Formula & Space group & Case & Method & E$_{vac}$ − E$_{CBM}$ [eV] \\
\hline
CsMn$_{2}$V$_{2}$O$_{7}$Cl & No. 28 & (010)-oriented surface, terminated by half a layer of Mn$_{2}$Cl$_{2}$ over Cs, from the bulk band edges & HSE06 hybrid DFT & 3.24 \\
antiperovskite Sr$_{3}$BiN & - & (100)-oriented surface, terminated by half a layer of Sr$_{2}$N over SrBi, from the bulk band edges & r²SCAN+rVV10 & 1.51 \\